Simulation summary

Within PBEsol, a single W adatom on Rh(110) is found to have a nearest-neighbour distance to Rh at the saddle point for the most facile hop of 2.34 Å, an elevation above the unadsorbed surface's outermost atom at the activated state of the easiest hop of 0.89 Å, an atoms-in-molecules (AIM) charge at the saddle point of the minimum-barrier hop of 0.78 e and an absolute Hirshfeld spin moment of the adatom at the saddle point of the easiest hop of 0.00 Bohr magnetons. Within PW6B95-D3(BJ)//ωB97X-D3(BJ), the gas-phase ScHCl2···AlH3 adduct formed prior to ligand exchange to ScH2Cl and AlH2Cl (singlet state) (remark: not checked against measurements) is found to have a ΔH_298 with respect to the isolated reactants of -188.2 kJ mol⁻¹. the reaction Ni(tmeda)Cl2(g) + 2 [Al(CH3)2Cl]2(g) → NiAl(s) + 3 Al(CH3)Cl2(g) + tmeda(g) + 5 CH3(g) (tmeda: tetramethylethylenediamine) was studied in rev-vdW-DF2 (remark: this method missed its lab check, putting depositions too far uphill), where its reaction energy from total electronic energies equals 9.02 eV, its thermodynamic driving force as ΔG of reaction at 200 °C, each gas at 1 bar equals 3.81 eV, its thermodynamic driving force as ΔG of reaction at 300 °C, each gas at 1 bar equals 2.87 eV and its thermodynamic driving force as ΔG of reaction at 400 °C, each gas at 1 bar equals 1.94 eV. An In atom (bonded to 5 O at 2.03 to 2.25 Å; 3.2 Å from the defect's centre; 5.1 Å into the amorphous In3GaZn2O8 from the interface) at an O vacancy with added 2 H (charge +4; 2.3 Å into the amorphous In3GaZn2O8 from the interface) in a stack of amorphous Al2O3 on amorphous In3GaZn2O8 was studied in HSE06 (remark: one small model of the interface; includes a wider rearrangement of the stack; an unsure alignment; the passivant doesn't stay bonded at the defect; the defect has rebonded away from its first site), where its ground-state IAO charge of In equals 1.20 e. the gas-phase ligand-exchange reaction Rh(acac)(1,5-cod) + BCl3 → Rh(1,5-cod)Cl + BCl2OC(CH3)(CHC(CH3)(O)) (acac: acetylacetonate, cod: 1,5-cyclooctadiene) was studied in ωB97X-D3(BJ), where its distance between the newly bonded Rh and Cl atoms in the first product equals 2.27 Å, its Mayer's bond order for the new rhodium-chlorine bond in the first-listed product equals 0.83, its Rh Hirshfeld charge (first product) equals 0.36 e, its length of the newly formed B–O bond in the second product equals 1.50 Å, its Mayer bond order (MBO) of the newly formed B–O bond in the second product equals 1.82 and its Hirshfeld charge at the B center of the second product equals 0.14 e. Within r2SCAN, interstitially incorporated Ge in amorphous Ni50Ta50 (optimized from starting points in the largest free-volume pockets, avg. over sites) (remark: a learned potential made the glass) is found to have a q_Bader(Ge) at the energy minimum of -0.74 e, a QTAIM atomic volume of Ge at the equilibrium position of 16.1 Å^3, a magnetic moment of Ge at rest of 0 Bohr magnetons and a nearest-neighbor distance of Ge in the relaxed structure of 2.36 Å. A complex of a scandium substitutional on hafnium and a missing oxygen atom in ordered Hf0.5Zr0.5O2 (Pc, No. 7) (polar orthorhombic phase, Hf and Zr in alternate (001) planes, charge 0, spin 1/2, on the O site with 2 Hf and 1 Zr at a mean 2.11 Å, about C1 symmetry, nucleus: Zr with 6 O at 2.02 to 2.22 Å, with the most spin) was studied in PBEsol on HSE06 geometries, where its ⁹¹Zr quadrupole coupling constant CQ equals -59.6 MHz and its net spin within the atom's Voronoi cell equals 0.231 electrons. A bromine substitutional on oxygen in β-Ga2O3 (charge +1, on the O site with 3 Ga at 1.84 to 1.94 Å, atom: Ga with 3 O at 1.80 to 1.82 Å and 1 Br at 2.40 Å, 2.4 Å from the defect) was studied in r2SCAN, where its net Bader charge on Ga in the ground state equals 1.84 e and its Bader charge difference Δq of Ga (defective minus pristine crystal) equals -0.07 e. Within ωB97X-D3(BJ), the gas-phase ligand exchange NbH2F3 + BH3 → NbH3F2 + BH2F is found to have a reacting Nb-F bond length in reactant 1 of 1.86 Å, a Nb–F Mayer bond order in the first reactant (reacting bond) of 0.97, a net charge on the Nb atom in reactant 1 by Hirshfeld partitioning of 0.95 e, a r(B-H) for the reacting bond of reactant 2 of 1.20 Å, a MBO(B–H) for the reacting bond in the second reactant of 0.98 and a net atomic charge of B in the second reactant from Hirshfeld analysis of 0.18 e. a lone F ad-atom directly on InAs(110), with no layer in between was studied in PBEsol (remark: not checked against measurements), where its energy of adsorption from the free atom (negative for stable adsorption) equals -3.664 eV. Within a mean-field microkinetic model on RPBE//rev-vdW-DF2 (worse than guessing on published processes), thermal ALD of ZrSi2 on Si-terminated ZrSi2(021) (axes c < a < b) from Zr(CH3O)(MeCp)2(CH3), then SiH3N(CH3)2 (doses: 10 Pa for 2 s then 100 Pa for 10 s, with 5 s purges) (remark: this model missed its lab check; the model has no sink for the precursor's carbon, so any that stays limits growth; no growth of ZrSi2; that may be false, as this functional puts deposition too far uphill) is found to have a net Si GPC at 100 °C of 0.00 atoms/nm², a net Zr GPC at 100 °C of 0.00 atoms/nm², a net Si GPC at 200 °C of 0.00 atoms/nm² and a net Zr GPC at 200 °C of 0.00 atoms/nm². fluorinated anatase TiO2(001) (4.7 terminal F per nm²) with 6.2 HF per nm² adsorbed on it (1.28 nm² slab cell) was studied in r2SCAN+rVV10 (remark: a rebuilt layer, which a real surface needn't reach), where its Q_Bader (mean, before modification) of surface O that ends up bonded to 1 added H equals -1.21 e, its post-modification mean Bader charge of surface O bound to 1 added H equals -1.26 e, its mean O–Ti back-bond length before modification, for back bonds that stay intact, surface O bonded to 1 of the added H equals 1.960 Å and its ⟨d(O–Ti)⟩ of the intact back bonds after modification for surface O bonded to 1 of the added H atoms equals 2.143 Å. Within PBE0-D3(BJ), the gas-phase reaction InH2(CF3) → InH + CHF3 (remark: not checked against measurements) is found to have an activation entropy ΔS‡ at T = 298 K and p = 1 bar for a single step of 11 J/(mol K). Within PBE0-D3(BJ)/SMD//B3LYP-D4, the aqueous cleavage of the Si-C bond of SiF3-C≡CH (a cluster model of a low-k film, as made or after a plasma) by OH⁻ (3 further explicit waters, etchant at 1 mol/L, associative path) (remark: this method missed its lab check) is found to have a free energy of the pre-reaction complex with respect to the isolated reactants at 25 °C of 28.9 kJ mol⁻¹, a ΔG of the first intermediate (adduct) vs. separated reactants at 25 °C of -81.2 kJ mol⁻¹, a Gibbs energy of the second transition state relative to the separated reactants (Si-C breaks, 25 °C) of 2.9 kJ/mol, a relative Gibbs energy ΔG of INT2 (bond cleaved, incoming group bound to the central atom, 25 °C, separated reactants as zero) of -15.0 kJ mol⁻¹ and a ΔG(separated reactants → product complex) at 25 °C of -128.8 kJ mol⁻¹. Within RPBE, an ordered alloy with Sb on 1 of 16 Ge sites in Ge (Fd-3m) (neutral Ge15Sb cell of symmetry R3m, in tension along [111], other stresses relaxed) is found to have a true tensile stress σ at ε = 1% of 0.64 GPa, a true tensile stress σ at ε = 2.5% of 1.85 GPa, a true tensile stress σ at ε = 5% of 3.94 GPa, a true tensile stress σ at ε = 7.5% of 5.68 GPa, a true tensile stress σ at ε = 10% of 7.41 GPa and a true tensile stress σ at ε = 12.5% of 8.17 GPa. The recoil ejection of MoH from the surface of initially bare Mo(110), then modified (added H: 21.5 per nm²) (kick along the outward normal to the group MoH as a whole with ligands that it shared with its neighbours, which has 10 Mo-Mo, 3 Mo-H and 1 H-Mo bonds to the surface and whose Mo lies 1.17 Å below the highest atom, 0.84 nm² cell at 0 K, one trajectory after a recoil of 10.29 eV) was studied in r2SCAN molecular dynamics, where its trajectory angle to the surface normal upon detachment of the molybdenum equals 2 deg, its lateral kinetic energy of the Mo atom as it clears the surface equals 0.00 eV, its lattice kinetic energy as the departing Mo atom clears the slab equals 0.60 eV and its displacement of the most displaced slab atom as the molybdenum atom clears the surface equals 1.53 Å. the elementary step Mo(CO)3* + * → Mo(CO)2* + CO* on Si-terminated Mo5Si3(110) was studied in optB88-vdW//rev-vdW-DF2 (remark: the same calculation in rev-vdW-DF2 missed its lab check; the saddle has no imaginary mode on a rigid slab; the barrier may be too low, as DFT didn't follow the whole path), where its forward activation barrier from the adsorbed reactant equals 1.59 eV. An O atom (of a hydroxyl; neighbours Zn at 2.03 Å (which has 4 O), In at 2.24 Å (6 O), In at 2.26 Å (5 O); H at 1.011 Å; 1.01 Å from the defect) at interstitial H (charge +1; as a hydroxyl; nearest metals Zn at 2.3 Å, Zn at 2.4 Å, In at 2.5 Å, In at 2.7 Å and Zn at 2.9 Å) in amorphous indium-zinc oxide (1:5 In:Zn) (broadening = 1 eV, energy calibrated to expt. ZnO peak) was studied in LAK with a full core hole on r2SCAN geometries (remark: such values missed their lab check; a learned potential made the glass), where its O K-edge absorption onset at a cross section of 0.25 Mb equals 533.09 eV, its O K-edge XAS centroid (528–548 eV) equals 539.56 eV, its O K-edge XAS peak position (1st of 2 peaks) equals 534.9 eV and its energy of the 2nd of 2 peaks in the O K-edge XANES equals 539.6 eV. a free-standing (001) film of 6 cation layers cut from monoclinic (P21/c) HfO2 (2×1 cell, bare, doped with 1 Ca for Hf and 1 O vacancy per 53 Å² cell, dopants in the second cation layer) was studied in r2SCAN+rVV10 (remark: not checked against measurements; includes a lasting rearrangement of the host; includes a move of the O vacancy to the surface), where its average change in bond vectors upon doping, cation layer 1 counted from the surface near the dopants equals 0.78 Å, its average change in bond vectors upon doping, cation layer 2 counted from the surface near the dopants equals 0.78 Å, its average change in bond vectors upon doping, cation layer 3 counted from the surface near the dopants equals 0.29 Å, its average change in bond vectors upon doping, cation layer 4 counted from the surface near the dopants equals 0.13 Å, its average change in bond vectors upon doping, cation layer 5 counted from the surface near the dopants equals 0.07 Å and its average change in bond vectors upon doping, cation layer 6 counted from the surface near the dopants equals 0.05 Å. Sr on In's site in ZnInGaO4 (R3m) (ordered model, charge -1, no free-carrier scattering, averaged over directions) was studied in r2SCAN + T-matrix and Boltzmann transport (remark: this method missed its lab check on dopants that give free carriers; the defect's scattering is probably a little low; the real, disordered material conducts heat much less well), where its defect concentration for a 10% reduction in lattice thermal conductivity at 300 K equals 1.8e+20 cm^-3. Within r2SCAN, C on O's site next to Sr on Hf's site in monoclinic HfO2 (P21/c) (charge -2, on the O site with 3 Hf at 2.04 to 2.14 Å) (remark: such values missed their lab check) is found to have an initial-state shift in O 1s core-electron binding energy (ΔCEBE) from its perfect-crystal value, for a single atom 2.5 Å from the defect center of -0.74 eV, an initial-state shift in O 1s core-electron binding energy (ΔCEBE) from its perfect-crystal value, for a single atom 2.7 Å from the defect center of -1.08 eV, an initial-state O 1s core-level binding-energy shift relative to the perfect crystal (single atom 2.8 Å from the defect center, lower value of the 2 inequivalent sites at that distance) of -0.05 eV, an initial-state O 1s core-level shift (CLS, binding-energy scale) from pristine bulk for one atom in the shell 2.8 Å from the defect center, higher in value of the shell's 2 site classes of 0.98 eV, an initial-state O 1s core-level binding-energy shift relative to the perfect crystal (single atom 3.0 Å from the defect center, lower value of the 2 inequivalent sites at that distance) of -0.73 eV and an initial-state O 1s core-level shift (CLS, binding-energy scale) from pristine bulk for one atom in the shell 3.0 Å from the defect center, higher in value of the shell's 2 site classes of -0.03 eV. A surface Si atom (bonded to 3 N, and to N of the adsorbate; 0.2 Å below the adsorbate-free surface's top heavy atom; one of 2 alike) beside intact adsorbed Ta(NtBu)(NEt2)3 on bare (0001) β-Si3N4 (areal coverage of 0.67 per square nanometer) was studied in HSE06 ΔSCF on r2SCAN+rVV10 geometries (remark: its lab check passed, but had no case like this; the surface is metastable, as it has a lower form), where its Si 2p3/2 core-level binding energy (CLBE, from the surface's pre-adsorption vacuum level, aligned to one measured peak) equals 106.79 eV and its EB(Si 2p3/2) − EB(substrate Si 2p3/2) equals -0.02 eV. Within PBEsol ΔSCF on r2SCAN+rVV10 geometries, an N atom (in C4H13N2O3Si; bonded to 2 C and Si; one of 2 alike) of the adsorbed product of the step O-SiH(NMe2)2* + O3 → O-SiH(NMe2)(NMeCH2-OOOH)* (earlier: SiH(NMe2)3 binds at O-H and loses NMe2 as HNMe2) on α-cristobalite SiO2(101) with 4.9 single silanols per nm² (coverage 0.61 per nm²) (remark: not checked against measurements; the product may have lower forms) is found to have a N 1s core-level shift relative to N bonded to 2 C and Si in gas-phase SiH(NMe2)3 of 0.82 eV. Within r2SCAN, Cu diffusion along the coincidence interface of Ru(0001) with Al-terminated α-Al2O3(0001) (matched at 3:1 surface cells, rotated by 30°, Al2O3 strained by -1.6% and -1.6%) (remark: this method missed its lab check; an idealized interface; the cell's two interfaces act on each other across the thin layer) is found to have a [2-1-10] diffusion activation energy, migration plus any defect formation of 3.46 eV and a [01-10] diffusion activation energy, migration plus any defect formation of 3.46 eV. A complex of a missing aluminum atom and the hydrogen interstitial in B3 AlAs (lowest-energy configuration for each charge state) was studied in HSE06 (remark: the spin is unsure; not checked against measurements), where its acceptor level (0/-) above Ev equals 0.68 eV, its linear pressure coefficient of ε(0/-1) − E_VBM equals -10 meV/GPa and its ∂(E_CBM − ε(0/-1))/∂P equals -10 meV/GPa. the gas-phase reaction MoO2BrI + HI → MoO2I2 + HBr was studied in transition-state theory with Eckart tunneling on CCSD(T)//ωB97X-D3(BJ) (remark: the same calculation in ωB97M-V missed its lab check on rates; its basis overbinds saddles with such heavy atoms, so the barrier is probably too low), where its log10 k at 100 °C (high-pressure limit, k in cm³ molecule⁻¹ s⁻¹) equals -21.0, its log10 k at 200 °C (high-pressure limit, k in cm³ molecule⁻¹ s⁻¹) equals -19.4, its log10 k at 300 °C (high-pressure limit, k in cm³ molecule⁻¹ s⁻¹) equals -18.4 and its log10 k at 400 °C (high-pressure limit, k in cm³ molecule⁻¹ s⁻¹) equals -17.6. An O atom (bonded to 2 In, 1 Ga and 1 Zn; 3.38 Å from the defect) at an O vacancy with one H 2.1 Å away (charge -1; as H on metal; the missing O was bonded to 1 In and 3 Zn; the metals nearest to the vacant site are Zn at 1.6 Å, Zn at 1.9 Å, In at 2.0 Å, Zn at 2.7 Å and Zn at 3.3 Å) in amorphous phase of In-Ga-Zn-O with 3:1:1 cation stoichiometry was studied in LAK on r2SCAN geometries (remark: such values missed their lab check; a learned potential made the glass; it may ionize in a larger cell; metals trap two of the electrons, and in HSE06 such forms are almost never as stable as charge +1), where its ¹⁷O QCC (C_Q) equals -2.18 MHz. the reaction AlH(CH3)2* → Al(CH3)2* + H* on Al-terminated Al3Ta(110) precovered with 8.6 CH3O per nm² (1.4 nm² cell) was studied in RPBE//rev-vdW-DF2 (remark: the layer has a lower arrangement that the search missed; the surface itself rearranges; the layer rearranges into a higher form than its reference, and a lower one may exist; the barrier may be too low, as DFT didn't follow the whole path; any barrier to entering the layer is left out), where its energy of the activated complex relative to the reactant in the gas phase equals 1.24 eV. Vacancy-assisted iridium migration in Al3Ru2 (I4/mmm, No. 139) (on the Ru sublattice, in a pair with one Ru vacancy) was studied in RPBE on r2SCAN geometries (remark: not checked against measurements; activation energies built on it missed their lab check), where its migration barrier within the (001) plane equals 3.23 eV, its upper bound on the migration barrier for three-dimensional diffusion equals 6.35 eV and its highest saddle-point energy for solute jumps, relative to the most stable solute–vacancy pair equals 3.23 eV. Within rev-vdW-DF2, a single S adatom on bare CoSi2(111), ending in a Si-Co-Si trilayer (remark: not checked against measurements) is found to have an energy of adsorption from the free atom (negative for stable adsorption) of -4.379 eV. Within vdW-DF2, GaMe3 adsorbed on TiN(111), with a full layer of F in the places of the next N (coverage 1.08 per nm², intact) (remark: not checked against measurements; an idealized termination) is found to have an Ead (negative values indicate attraction to the surface) of -0.46 eV. Within transition-state theory on RPBE with PBEsol's prefactor, a single Al adatom at an A step (with a square microfacet) of Pd(111) (remark: the same calculation in r2SCAN+rVV10 missed its lab check on barriers; the adatom is metastable, as it's lower once it enters or rearranges the surface; the slab's magnetism may be an artefact) is found to have a terrace hopping rate per path at 25 °C of 1.3e+10 s⁻¹, a terrace hopping rate per path at 100 °C of 4.2e+10 s⁻¹ and a terrace hopping rate per path at 250 °C of 1.6e+11 s⁻¹.